Compound, System, Method, Remark, "log10(r_net / s⁻¹) per site at 150 °C, competing reactions neglected", "log10(r_net / s⁻¹) per site at 250 °C, competing reactions neglected", "log10(r_net / s⁻¹) per site at 350 °C, competing reactions neglected"
"methylated amorphous SiO2 (a model of SiOCH), with 2.8 Si-CH3 and 1.4 OH per nm²", "reaction [C4H9O3P]H* + Hf(NMe2)4 → [C4H9O3P]Hf(NMe2)3* + HNMe2 (Hf(NMe2)4 = tetrakis(dimethylamido)hafnium) at a full inhibitor layer of butylphosphonic acid (bound by BuPO3H2 + OH* → PC4H10O3* + H2O; 0.7 per nm²), 1.45 nm² cell, gas at 10 Pa", transition-state theory on rev-vdW-DF2//r2SCAN+rVV10, "not checked against measurements; from a constrained structure, not a true saddle; one patch of a glass that a learned potential made; the slab may have a lower form; with estimated vibrations", 4.0, 2.6, 1.4
amorphous Si3N4 with 4.3 NH2 and 4.3 NH per nm², "reaction N-H* + HfCp(NMe2)3 → N-Hf(C5H5)(NMe2)2* + HNMe2 (HfCp(NMe2)3 = (cyclopentadienyl)tris(dimethylamido)hafnium) at a full inhibitor layer of 2,2,6,6-tetramethyl-3,5-heptanedione (enol) (bound by Hthd + NH2* → C11H19O2* + NH3; 1.7 per nm²), less one molecule per cell,, 1.16 nm² cell, gas at 10 Pa", transition-state theory on r2SCAN+rVV10, not checked against measurements; its edge-sharing tetrahedra may be unusually reactive; one patch of a glass that a learned potential made; the reference layer relaxed to a lower form; the slab has a lower form; with estimated vibrations, -5.9, -5.7, -5.5